Computed values

GaAl2As3 in P3m1, no. 156, +1.5% biaxial strain in (0001), no Poisson relaxation | DFT (r2SCAN) | computed electronic band gap: 1.31 eV
TiMoSe4 in P-6m2, no. 187 | rev-vdW-DF2 | calculated density: 6.014 g/cc | ⟨dNN⟩: 2.553 Å | lattice parameter a: 3.383 Å | ⟨d⟩ from the Se site to its 3 NNs: 2.553 Å